DFT results

crystal; space group; method; D_calc [g/cm^3]; decomposition energy (negative if stable) [meV/atom]
orthorhombic ScRuNOF6; Imm2; optB86b-vdW; 3.08; 39